Calculated properties

Within DFT-r2SCAN, Co at the Σ3 symmetric tilt boundary with (112) boundary plane and [1$\bar{1}$0] tilt axis in fcc Cu (one solute atom per 0.63 nm²) (remark: only its sign was checked against measurements) is found to have a change in Griffith work of interfacial separation per solute atom (Rice-Wang, negative if embrittling), solute at the energetically preferred site on either fracture surface of 0.00 eV and a solute-induced change in work of separation, with the solute at its most stable site on either fracture surface of 0.00 J/m2.
W on the Ti site at the (011) twin boundary in C54 TiSi$_{2}$ (one solute atom per 1.13 nm², with a the shortest axis and c the longest) was studied in DFT-r2SCAN (remark: not checked against measurements), where its change in Griffith work of interfacial separation per solute atom (Rice-Wang, negative if embrittling), solute at the energetically preferred site on either fracture surface equals -0.10 eV, its solute-induced change in work of separation, with the solute at its most stable site on either fracture surface equals -0.01 J/m2 and its energy to transfer the solute from a substitutional site in bulk TiSi$_{2}$ to its most stable site on either fracture surface equals -0.01 eV.